Computed values

According to r²SCAN, the (110) CuGeP2 surface (space group I-42d, tetragonal) (5.6 Å thick film) has a mean density of states in a window of roughly ±0.2 eV centred on E_F of 0.638 states/eV per atom.